Compound	Symmetry	System	Functional	Remark	Result
adsorbate-free Ru(0001)	-	band of the antisymmetric Ru-N stretch of N bonded to two C and two Ru (mixed with the skeletal bend at N bonded to two C and two Ru; one mode per cell) at the reacting site after the step NMe2* → MeN=CH2* + H* (earlier: NMe2 is adsorbed alone), cell covering 1.0 square nanometres	rev-vdW-DF2	not checked against measurements; the product may have lower forms	IR intensity per cell from the dynamic dipole normal to the surface 0.0 km/mol
gas-phase reaction Sc(iPr)3 → Sc(iPr)2 + iPr	-	-	a collision-limit estimate on CCSD(T)//PBE0-D3(BJ)	not checked against measurements	log10(k∞,max/s⁻¹) at 400 °C -2.1
(Zn, W) co-doped rutile TiO₂ with 1 Zn and 1 W on Ti sites in 16 formula units	-	most favourable arrangement found, vanishing stress tensor, Fmm2	r²SCAN+rVV10	not checked against measurements	O-projected weight of the valence band edge 0.97; normalized projection of the CBM onto Ti atoms 0.94; normalized projection of the CBM onto O atoms 0.05
bilayer of one GaSe-type AlTe layer on one polar α-In₂Se₃-type In₂S₃ layer	-	1×1 on 1×1 cells, the polar layer strained to fit	r²SCAN+rVV10	not checked against measurements	biaxial strain of the α-In2Se3-type In2S3 layer 5.42 %; magnitude of the electrostatic potential step across a lone α-In₂Se₃-type In₂S₃ layer on this lattice 1.51 V; biaxial strain of the GaSe-type AlTe layer 0.00 %
an N dangling bond (backed by three Ga) with added F near the interface of Al2O3 on GaN(0001)	-	1.2 Å into the GaN from interface 2, the N face, (000-1), of GaN against Al2O3	DFT-r2SCAN	one site in one model; the site was built around H, so may be tight; a lower structure may be missing; not checked against measurements	E_bind of F (isolated-atom reference, positive = stable against loss of the atom), same charge 0 with and without the atom 2.76 eV; binding energy with respect to free atomic fluorine (positive if favorable) for a Fermi level at the GaN valence band edge 2.76 eV
reaction Ir(C2H4)2(Cp)* → Ir(C2H4)2* + (Cp)* on Ir(211)	-	-	r²SCAN+rVV10//rev-vdW-DF2	the same calculation in rev-vdW-DF2 missed its lab check; the saddle has no imaginary mode on a rigid slab; it probably has a faster way to split	E_TS relative to the gas-phase reactant -5.62 eV
antipolar orthorhombic (Pbca) Hf0.5Zr0.5O2 with Sn on 6.25% of the cation sites	-	clamped to the polar phase's (111) plane at -2% biaxial strain, in its own lowest orientation, one quasi-random Hf15Zr15Sn2O64 cell	DFT-r2SCAN	not checked against measurements	relative energy with respect to the ferroelectric Pca2_1 film -20.8 meV per formula unit
initially clean rutile TiO₂(110) with 3.5 adsorbed HBr molecules per nm²	-	simulation cell with a 1.15 nm² cross-section parallel to the surface	r²SCAN+rVV10	a rebuilt layer, which a real surface needn't reach; sensitive to the slab's thickness	modification-induced vacuum level shift, measured against the potential deep inside the slab 0.53 eV
α-cristobalite SiO2(101) with 4.9 single silanols per nm²	-	reaction O-VOCl2* + NH3 → O-VOCl(NH2)* + HCl (co-reactant's ligand exchange; following O-H* + VOCl3 → O-VOCl2* + HCl; the grafted V is bonded to one O of the surface), 1.63 nm² cell	transition-state theory on ωB97M-V//r²SCAN+rVV10	r2SCAN+rVV10 missed its lab check on barriers; the products lie above the transition state	log k (base 10, s⁻¹) referenced to the adsorbed state, T = 300 °C 3.9; log k (base 10, s⁻¹) referenced to the adsorbed state, T = 400 °C 5.2
Si–O scission (cluster: Si(CH₃)(OH)₂-OSi(OH)₃, model for: low-k SiCOH, etchant: aq. H₃PO₄ with H₃O⁺)	-	microsolvated by 3 additional H2O, c(preassociated etchant) = 1 mol/L, associative path	ωB97M-V/SMD//B3LYP-D4	this method missed its lab check; the change with temperature is unreliable	activation free energy at 80 °C (largest rise from the reactants or any earlier minimum) 90.5 kJ mol⁻¹; log10 k (Eyring, per bond, k in s⁻¹, 80 °C, 1 M preassociated etchant) -0.5; activation free energy at 160 °C (largest rise from the reactants or any earlier minimum) 107.9 kJ mol⁻¹; log10 k (Eyring, per bond, k in s⁻¹, 160 °C, 1 M preassociated etchant) -0.1
HfC	Fm-3m	In diffusion by exchange with a vacancy, on the C sublattice, in a pair with one C vacancy	DFT-r2SCAN	-	Bader atomic charge of indium in the transition-state configuration -0.37 e; m_In at the TS 0 Bohr magnetons; relaxation volume at the saddle point 24.5 Å^3; minimum In-C distance at the transition state 2.23 Å; minimum In-Hf distance at the transition state 2.58 Å
aminated (001) surface of monoclinic HfO₂ with 3.8 bridging NH₂ and 3.8 bridging OH groups per nm²	-	C atom (bonded to H, N and C; one of 2 alike) of intact adsorbed pyridine, surface coverage 0.95 nm⁻²	PBEsol ΔSCF on r²SCAN+rVV10 geometries	not checked against measurements; the surface is metastable, as it has a lower form; less sure, as electrons probably drifted into a level that the hole pulls down	C 1s binding energy shift with respect to C bonded to H, N and C in pyridine vapor -0.83 eV
interstitial B at the Σ9 (221)[1-10] symmetric tilt grain boundary in CsCl-type RuAl	-	A = 0.80 nm² per solute	RPBE	not checked against measurements; the fracture surfaces are metastable	Rice-Wang strengthening energy per solute atom (positive = strengthening, negative = embrittling), solute left at its as-cleaved site -0.21 eV
reaction Rh(C2H4)2(acac)* → Rh(C2H4)(acac)* + C2H4* on Rh(211) precovered with 7.9 NH per nm²	-	1.78 nm² cell, acac: acetylacetonate	r²SCAN+rVV10//rev-vdW-DF2	the same calculation in rev-vdW-DF2 missed its lab check on clean surfaces' barriers; a lower path, on which other bonds change too, may exist; the slab's lower magnetic state isn't used	reaction barrier measured from the adsorbed reactant 1.90 eV; E_TS relative to the gas-phase reactant 0.34 eV
Mo substituting for Cu at the coincidence interface of Al-terminated θ-CuAl2(001) with O-terminated α-quartz SiO2(0001)	-	one solute atom per 1.08 nm², matched at 3:5 surface cells, rotated by 15°, SiO2 strained by 3.5% and -0.4%	DFT-r2SCAN	not checked against measurements; an idealized interface, with no sites tried inside the SiO2; the partner has distorted	E_seg at the most stable segregation site, relative to a substitutional site in bulk CuAl₂ (negative if bound) -1.22 eV
an extra S atom in amorphous Ti35Al15N50	-	in one cell, at the highest saddle of the easiest endless path, with nearby atoms Ti 2.33, Ti 2.41, Ti 2.43, Ti 2.60, N 2.61, N 2.66, Ti 2.96 Å away, without zero-point energy	PBEsol on rescaled r²SCAN geometries	not checked against measurements; a site's energy may be too low, if the glass itself settled; the glass itself settled at a saddle, which makes this unsure; a most stable site has a host atom moved to another place, and a lower one may have been missed; for H in metallic glasses such barriers are mostly above the measured ones; a learned potential made the glass	diffusion activation energy E_D 4.63 eV